Calculated properties

Cd3HgSe4 (space group Pm-3m) by vdW-DF-cx (remark: doubtful: the cell and its end members may not have kept one structure) => CdSe–HgSe mixing energy (Fm-3m endmembers as reference) 3.027 meV/atom